{"compound": "RbPuSe₄", "space_group": "No. 125", "method": "r2SCAN+rVV10", "electron effective mass in the ab plane [m_0]": 4.0}
{"compound": "CsHg2InBr4", "space_group": "P1", "method": "r2SCAN+rVV10", "electron effective mass at 21° from [011] [m_0]": 1.1, "electron effective mass at 3° from the normal to the bc plane [m_0]": 1.4, "electron effective mass m_e* at 19° from c [m_0]": 2.8}
{"compound": "C₄H₆N₆O₆", "space_group": "No. 2", "method": "r2SCAN+rVV10", "electron effective mass m_e* (13° off the b-axis) [m_0]": 1.6, "electron effective mass at 16° from the normal to the bc plane [m_0]": 4.9, "effective mass of electrons at an angle of 2° to the normal of the ab plane [m_0]": 10}
{"compound": "Tl2PdF6", "space_group": "P-3m1", "method": "r²SCAN", "electron effective mass in the ab plane [m_0]": 5.1, "effective electron mass in the c direction [m_0]": 5.6}
{"compound": "CsTlFe₂I₈", "space_group": "No. 147", "method": "r2SCAN+U+rVV10", "electron effective mass in the ab plane [m_0]": 12, "effective electron mass in the c direction [m_0]": 21}
{"compound": "Cs₂NaTlI₄", "space_group": "No. 10", "method": "r2SCAN+rVV10", "electron mass parallel to the b-axis [m_0]": 0.38, "electron effective mass at 6° from the a axis [m_0]": 0.55, "effective mass of electrons at an angle of 6° to the normal of the ab plane [m_0]": 1.7}
{"compound": "Tl₂GaCrCl₆", "space_group": "No. 2", "method": "r2SCAN+U+rVV10", "electron effective mass at 7° from [11̄0] [m_0]": 1.9, "electron effective mass at 6° from [110] [m_0]": 3.9, "electron effective mass perpendicular to the ab plane [m_0]": 35}
{"compound": "LiGaHfBr₆", "space_group": "No. 163", "method": "r2SCAN+rVV10", "electron effective mass in the ab plane [m_0]": 1.1, "effective electron mass in the c direction [m_0]": 0.79}